At the r²SCAN+D4 level, Rb3Na2AuSb2 [R-3m, no. 166] shows a volume per atom of 34.0 Å^3/atom.

Experimentally, undoped GeS2 (phase not stated) has a band gap of 3.4 eV. At the BLYP level, an iridium dopant on a germanium site (site 5 of 6) in GeS2 [Pc, no. 7] (1/12 substitution) shows a computed width of the largest electronic gap close to EF of 0.366 eV and a computed energy separation between the highest filled and lowest empty states of 0.133 eV.

At the r2SCAN level, Mg substituting for Ag in W4Ag [I4/m] (1 in 5) shows a cell parameter a of 7.135 angstrom, a unit-cell parameter c of 3.179 angstrom, an average bond length at the dopant site (14 nearest neighbors) of 2.950 angstrom and a volume change per atom of 0.075 %.

At the HSE06 level, a neutral palladium vacancy defect (site 2 of 3) in Ba2Pd4InSn3 [P-4m2, no. 115] (supercell size: 30 atoms, reference: pure elements) (remark: doubtful: it includes the strain energy of another functional's geometry) shows a defect formation energy of 1.53 eV.

At the HSE06 level, a neutral F vacancy (next to 1 Cs and 5 Rb) in CsRb4F5 [C2/m] (30-atom cell) shows a mean outward displacement of first-shell atoms from the defect site of 0.112 angstrom and a largest displacement magnitude among host-lattice atoms of 0.123 angstrom.

According to r2SCAN, Na substituting for Co in D019 MoCo3 [P63/mmc] (1 in 18) (remark: doubtful) has a near-Fermi-level density of states (DOS, window half-width ≈ 0.4 eV) of 0.771 states/eV per atom, a DOS spin polarization near EF of -4.58 %, a net μ_spin per cell of 9.443 μ_B and a highest spin magnetic moment among all atomic sites of 1.130 μ_B.

According to r2SCAN, a (001) slab of V4AgS8 [I-4m2, no. 119] (14.4 Å thick layer) has a near-Fermi-level density of states (DOS, window half-width ≈ 0.2 eV) of 0.348 states/eV per atom, a DOS spin polarization near EF of 70.90 % and a highest spin magnetic moment among all atomic sites of 1.593 μ_B.

According to r2SCAN, an oxygen dopant on a nitrogen site (next to 4 In, 1 Sc and 1 Y) in YScIn2N4 [Cmmm, no. 65] (1/16 substitution) has a cell parameter a of 6.647 angstrom, a unit-cell parameter b of 9.376 angstrom, a unit-cell parameter c of 3.323 angstrom, an average bond length at the dopant site (6 nearest neighbors) of 2.401 angstrom and a volume change per atom of 0.733 %.

According to PBEsol+DMFT, Mn2Fe2Co [Cm, no. 8] has a largest persistent d-electron local moment in the paramagnet of 0.991 μ_B, a highest instantaneous on-site magnetic moment of the d electrons of 2.181 μ_B and a quasiparticle mass enhancement of 1.994.

According to PBEsol, a sodium dopant on a silver site in Pd2AgTe4 [Fd-3m, no. 227] (1/8 substitution) (remark: doubtful) has a ΔE_sub of -0.55 eV.

At the HISS level, a (11-20) film of MgZn3Te4 (about 11 Å thick) shows an electron affinity of 2.93 eV.

According to HISS, a (100) slab of FeIrPt6 [I4/mmm, no. 139] (3.9 Å thick layer) has a near-Fermi-level density of states (DOS, window half-width ≈ 0.2 eV) of 0.531 states/eV per atom and a DOS spin polarization near EF of -11.82 %.

According to r²SCAN+rVV10, a neutral Tl-on-V antisite in Tl2VF6 [Fm-3m] (36-atom cell) (remark: doubtful: the cells may be in different spin or electronic states, so their differences needn't come from the stated change) has a near-Fermi-level density of states (DOS, window half-width ≈ 0.4 eV) of 0.133 states/eV per atom.

At the LC-ωPBE level, FrCdCl3 [Pm-3m, no. 221] shows a computed width of the largest electronic gap close to EF of 8.299 eV and a computed energy separation between the highest filled and lowest empty states of 8.299 eV.

According to PBEsol+U, a (001) slab of VO [P4/nmm, no. 129] (13.4 Å thick layer) (remark: doubtful: it includes the strain energy of another functional's geometry) has a surface energy γ of -2.74 J/m^2.

According to r²SCAN+rVV10, a (11-20) slab of Au5In2Sb2 [P-3m1, no. 164] (8.2 Å thick layer) has a near-Fermi-level density of states (DOS, window half-width ≈ 0.2 eV) of 0.398 states/eV per atom.

At the HSE06 level, a (100) slab of Pd4Au2Cu5 [C2/m, no. 12] (6.4 Å thick layer) shows a workfunction of 4.69 eV.

According to PBEsol, a hafnium dopant on a niobium site (site 1 of 3) in Nb3WSi2C6 [P3m1, no. 156] (1/9 substitution) has a ΔE_sub of -0.59 eV.

At the HSE06 level, a (100) slab of InGa2AlO6 [C2/c, no. 15] (9.3 Å thick layer) shows a computed band-gap energy of 4.19 eV.

According to r2SCAN, a (010) slab of BaCF [C2/m, no. 12] (6.5 Å thick layer) has a surface energy γ of 0.58 J/m^2.

According to MS2, Cu4ZnCdGe2Se8 [Amm2] has a computed band-gap energy of 0.00 eV.

At the PBEsol level, Cs2ReFBr5 [I4mm] (remark: not the ground state) shows a highest spin magnetic moment among all atomic sites of 1.510 μ_B.

At the r2SCAN level, NaCdSbS3 [C2/c] shows a computed band-gap energy of 1.97 eV.

According to r²SCAN+rVV10, the (010) surface of WRuO4 [Cmmm] (10.3 Å film) has a near-Fermi-level density of states (DOS, window half-width ≈ 0.2 eV) of 0.417 states/eV per atom.

At the PBEsol level, MnAl5 [P6_322, no. 182] shows a near-Fermi-level density of states (DOS, window half-width ≈ 0.4 eV) of 0.427 states/eV per atom.

At the HSE06 level, a cesium dopant on a barium site in Ruddlesden-Popper Ba2ZrO4 (1/10 substitution) (remark: doubtful) shows a net μ_spin per cell of 1 μ_B.

According to r2SCAN, a neutral fluorine interstitial in Cs2IrFCl5 [I4mm, no. 107] (cell size N_atoms = 36) has a largest displacement magnitude among host-lattice atoms of 3.138 angstrom.

At the HISS level, a (110) slab of Ca3ZrPd4 [P4/mmm, no. 123] (4.8 Å thick layer) shows a computed band-gap energy of 0.00 eV.

At the r2SCAN level, Ag substituting for Ru in TaMoRu3Pt3 [P-6m2] (1 in 9) shows a near-Fermi-level density of states (DOS, window half-width ≈ 0.4 eV) of 0.596 states/eV per atom.

At the PET-OMat-S (machine-learned potential) level, a (110) slab of Y2NiF8 [C2/m, no. 12] (11.0 Å thick layer) shows a surface energy γ of 0.98 J/m^2.

At the HSE06+D3(BJ) level, Ga substituting for Pt (site 1 of 2) in SnPt3Se8 [C2/m] (1 in 6) (remark: doubtful: it includes the strain energy of another functional's geometry) shows a ΔE_sub of -0.05 eV.

According to PBEsol, Sc6P3As2Sb [P-1, no. 2] has a near-Fermi-level density of states (DOS, window half-width ≈ 0.4 eV) of 0.189 states/eV per atom.